Calculated properties

## ordered InAs₀.₇₅P₀.₂₅ in P4̄3m, no. 215
GFN1-xTB (tight binding) results
Vickers hardness (empirical estimate): 2.402 GPa
longitudinal speed of sound in a polycrystal: 3.794 km/s
transverse speed of sound in a polycrystal: 1.722 km/s
elastic Debye temperature: 191.1 K